Simulation summary

At the BEEF-vdW level, Ca₂HfNbN₄ (space group P2/m, No. 10) shows a density of states within about 0.2 eV of the Fermi level of 0.235 states/eV per atom.

According to r2SCAN+D3(BJ), GaBr₂Cl (space group P1, No. 1) has an energy of formation of -1.17 eV/atom.

According to vdW-DF2, Ge2LaNbO6 (space group R3) (remark: doubtful: it relaxed to a cell whose proportions differ from the given one's by over 8%) has a hole mass (harmonic mean over directions) of 1.861 m_e.

At the PBEsol level, Li2Hg2PSb (space group R3m) shows a volume of 21.4 Å³/atom.